First-principles data

- Si(100)-(2×1), with one H on each dimer atom, reaction Si-H* + SiMe3Cl → Si-Cl* + SiHMe3 (ligand's swap with surface hydrogen), 1.18 nm² cell: rev-vdW-DF2//r²SCAN+rVV10 (remark: not checked against measurements) adsorption energy before reaction (negative if bound) -0.31 eV, E_rxn (separated products vs. separated reactants) 0.17 eV, E_rxn with the gaseous product still adsorbed, relative to the separated reactants -0.10 eV, E_des of the gaseous product 0.27 eV
- hydroxylated anatase TiO2(001) with 4.7 terminal OH/nm², reaction OH* + EtSH → SEt* + H2O (surface group's replacement), surface cell area 1.28 nm²: rev-vdW-DF2//r²SCAN+rVV10 (remark: not checked against measurements) adsorption energy before reaction (negative if bound) -0.56 eV, E_rxn (separated products vs. separated reactants) 0.33 eV, E_rxn with the gaseous product still adsorbed, relative to the separated reactants 0.06 eV, E_des of the gaseous product 0.27 eV
- amorphous SiO2 surface bearing 4.1 OH per square nanometer, etch step (*O)SiF3 + HCOOH(g) → *OH + SiF3(OCHO)(g) (HCOOH breaking the last Si-O back bond; once the site has reacted with 2 HF), surface Si with pre-reaction bonds to F of 1.56, 1.57 and 1.57 Å and to O of 1.60 Å, of which the 1.60 Å one breaks, lateral cell area 1.45 nm²: r²SCAN+rVV10 (remark: not checked against measurements; one patch of a glass that a learned potential made; one site of one small amorphous model; the surface is metastable, as it has a lower form) reactant adsorption energy (negative if bound) -0.67 eV, energy of reaction for infinitely separated reactants and products 0.63 eV, net energy change from separated reactants to separated products at the best site located 0.44 eV, energy of reaction from infinitely separated reactants to surface-bound products prior to desorption 0.18 eV
- Si(001)-(2×1):H with a single Ge atom directly beneath the reaction site, reaction Si3H8(g) + H* → SiH3* + Si2H6(g) (exchange with a surface group; the molecule's Si atom gives one of its own H atoms to the leaving group, and takes the surface's) at a surface Si atom, surface cell area 2.36 nm²: RPBE//r²SCAN+rVV10 (remark: not checked against measurements) adsorption energy before reaction (negative if bound) 0.44 eV, E_rxn (separated products vs. separated reactants) -0.07 eV, E_rxn with the gaseous product still adsorbed, relative to the separated reactants 0.25 eV, E_des of the gaseous product -0.32 eV
- H-covered 2×2 GaP(001) surface, reaction PH3(g) + H* → PH2* + H2(g) (exchange with a surface group; the molecule's H atom bonds to the surface group's H atom, and the rest of the molecule stays on the surface) at a surface P atom, 1 H atom per dimer, A_cell = 1.18 nm²: HSE06-D3(BJ)//r²SCAN+rVV10 (remark: not checked against measurements) adsorption energy before reaction (negative if bound) -0.43 eV, E_rxn (separated products vs. separated reactants) 0.35 eV, E_rxn with the gaseous product still adsorbed, relative to the separated reactants 0.27 eV, E_des of the gaseous product 0.08 eV
- clean Si(001)-(2×1) surface, reaction BH3(g) → BH2* + H* (dissociative adsorption; BH2 goes to the Sb atom and H to the Si atom) at the two atoms of one dimer (bare Si and bare Sb), surface cell area 2.36 nm²: r²SCAN+rVV10 (remark: not checked against measurements; the adsorbed state is at another site) adsorption energy before reaction (negative if bound) -2.23 eV
- otherwise H-covered 4H-SiC(000-1) with bilayer steps, reaction N2(g) → N2* (addition to dangling bonds; one N atom bonds to each site) at an atom of a step's edge and the lower terrace's nearest (bare Si and bare C), 2.62 nm² cell: r²SCAN+rVV10 (remark: not checked against measurements; one of the step's bonds has already formed) adsorption energy before reaction (negative if bound) -0.30 eV
- MgF2(110) surface, ligand transfer F* + Hacac → acac* + HF, which hands acac to a top Mg atom (originally bonded to 5 F), surface unit cell of 1.58 nm²: rev-vdW-DF2//r²SCAN+rVV10 (remark: not checked against measurements) adsorption energy before reaction (negative if bound) -1.62 eV, energy change from the separated reactants to the products as adsorbed, desorption not included 0.32 eV, ΔE (separated reactants → separated products, most stable surface structure found) -0.22 eV
- GaAs(110) fully covered by OH on the top Ga sites and H on the top As sites, one per site, reaction O-H* + SiMe3(NMe2) → O-SiMe3* + HNMe2 (first ligand exchange), surface cell area 1.35 nm²: r²SCAN+rVV10 (remark: not checked against measurements) adsorption energy before reaction (negative if bound) -0.75 eV, E_rxn (separated products vs. separated reactants) -0.99 eV, E_rxn with the gaseous product still adsorbed, relative to the separated reactants -1.43 eV, E_des of the gaseous product 0.44 eV
- clean Ge(001)-(2×1) surface, reaction PH3(g) → PH2* + H* (dissociative adsorption; PH2 goes to the Ge atom and H to the Sn atom) at the two atoms of one dimer (bare Ge and bare Sn), surface cell area 2.56 nm²: rev-vdW-DF2//r²SCAN+rVV10 (remark: not checked against measurements) adsorption energy before reaction (negative if bound) -0.86 eV, E_rxn (product vs. separated reactants) -0.84 eV
- β-Si3N4(0001) surface with 6.0 NH2/nm² and 6.0 NH/nm², reaction N-Hf(NMe2)3* + NH3 → N-Hf(NH2)(NMe2)2* + HNMe2 (co-reactant's ligand exchange; following N-H* + Hf(NMe2)4 → N-Hf(NMe2)3* + HNMe2; the grafted Hf is bonded to one NH and one NH2 of the surface), surface cell area 1.50 nm²: rev-vdW-DF2//r²SCAN+rVV10 (remark: not checked against measurements) adsorption energy before reaction (negative if bound) -0.66 eV, E_rxn (separated products vs. separated reactants) 0.07 eV, reaction energy for the lowest-energy site found, between separated reactants and separated products -0.04 eV, E_rxn with the gaseous product still adsorbed, relative to the separated reactants -0.13 eV, E_des of the gaseous product 0.21 eV
- bare amorphous HfO2, etch step PF3(g) → F (on 1 Hf) + PF2 (on 1 O) (PF3 breaking its P-F bond), 1.19 nm² cell: RPBE//r²SCAN+rVV10 (remark: not checked against measurements; one patch of a glass that a learned potential made) adsorption energy before reaction (negative if bound) -0.03 eV, product energy with respect to the separated reactants -1.17 eV
- clean GaN(10-10), reaction SiH4(g) → SiH3* + H* (dissociative adsorption; SiH3 goes to the N atom and H to the Ga atom) at two bonded surface atoms (bare Ga and bare N), 1.32 nm² cell: RPBE//r²SCAN+rVV10 (remark: not checked against measurements) adsorption energy before reaction (negative if bound) 0.05 eV, E_rxn (product vs. separated reactants) -1.61 eV
- H-terminated Si(001)-(2×1) apart from the reaction site, with one subsurface P atom directly below the reaction site, reaction Si2H6(g) → SiH3* + SiH3* (dissociative adsorption) at the two atoms of one dimer (bare Si and bare Si), surface cell area 2.36 nm²: RPBE//r²SCAN+rVV10 (remark: not checked against measurements) adsorption energy before reaction (negative if bound) 0.36 eV, E_rxn (product vs. separated reactants) -0.92 eV
- H-terminated Ge(110) (one H per surface Ge atom), etch step (*Ge)(*GeH)2GeH + HCl(g) → (*Ge)(*GeH)2GeCl + H2(g) (HCl replacing H), 1.36 nm² supercell: rev-vdW-DF2//r²SCAN+rVV10 (remark: not checked against measurements) reactant adsorption energy (negative if bound) -0.16 eV, energy of reaction for infinitely separated reactants and products -0.76 eV
- clean mixed-dimer InP(001)-(2×4) surface, reaction AsH2C(CH3)3(g) → AsHC(CH3)3* + H* (dissociative adsorption; AsHC(CH3)3 goes to the In atom and H to the P atom) at the two atoms of one dimer (bare In and bare P), surface cell area 2.77 nm²: ωB97M-V//r²SCAN+rVV10 (remark: not checked against measurements) adsorption energy before reaction (negative if bound) -0.94 eV, E_rxn (product vs. separated reactants) -1.19 eV
- AlN(10-10) fully covered by NH2 on the top Al sites and H on the top N sites, one per site, reaction N-H* + AlEt3 → N-AlEt2* + C2H6 (first ligand exchange), surface cell area 0.93 nm²: HSE06-D3(BJ)//r²SCAN+rVV10 (remark: not checked against measurements) adsorption energy before reaction (negative if bound) -1.72 eV, E_rxn (separated products vs. separated reactants) -2.36 eV, reaction energy for the lowest-energy site found, between separated reactants and separated products -2.80 eV, E_rxn with the gaseous product still adsorbed, relative to the separated reactants -2.70 eV, E_des of the gaseous product 0.34 eV
- bare amorphous InGaZnO4, reaction AlCl3 → AlCl2* + Cl* (dissociative adsorption), 1.16 nm² cell: RPBE//r²SCAN+rVV10 (remark: not checked against measurements; one patch of a glass that a learned potential made) reactant adsorption energy (negative if bound) -2.02 eV, energy change on forming the product from the separated reactants -2.44 eV
- m-ZrO2(-111) fluorinated to 18.0 F per nm², ligand transfer F* + HBr → Br* + HF, which hands Br to a top Zr atom (originally bonded to 5 F and 3 O), surface unit cell of 1.33 nm²: RPBE//r²SCAN+rVV10 (remark: not checked against measurements; the starting site has a lower form; the surface is metastable, as it has a lower form) adsorption energy before reaction (negative if bound) 0.26 eV
- α-MoO3 (010), clean surface, ligand transfer O* + SO2Cl2 → O-SO2Cl* + Cl*, which hands Cl to a top Mo atom (originally bonded to 6 O), surface unit cell of 1.29 nm²: rev-vdW-DF2//r²SCAN+rVV10 (remark: not checked against measurements; the slab may be too thin) adsorption energy before reaction (negative if bound) -0.27 eV, product energy with respect to the separated reactants 0.58 eV